{"formula": "beta-Ga2O3", "sg": "C2/m", "case": "Pb on Ga's site, charge 0, spin 1/2, on the Ga site with 6 O at a mean 2.00 Å, about Cs symmetry, nucleus: Pb with 6 O at 2.19 to 2.35 Å, part of the defect and with the most spin", "xc": "PBEsol on HSE06 geometries", "remark": "this charge is never the stable one; the isotropic part lacks core polarization", "isotropic ²⁰⁷Pb hyperfine coupling a [MHz]": 32153, "anisotropic ²⁰⁷Pb hyperfine constant b (A∥ = a + 2b) [MHz]": -5.21}
{"formula": "monoclinic ZrO2", "sg": "P21/c", "case": "Pb on Zr's site, charge -1, spin 1/2, about C1 symmetry, nucleus: Pb with 7 O at 2.17 to 2.48 Å, part of the defect and with the most spin", "xc": "HSE06", "remark": "this charge is never the stable one; the isotropic part lacks core polarization", "isotropic ²⁰⁷Pb hyperfine coupling a [MHz]": 42928, "anisotropic ²⁰⁷Pb hyperfine constant b (A∥ = a + 2b) [MHz]": 22.8}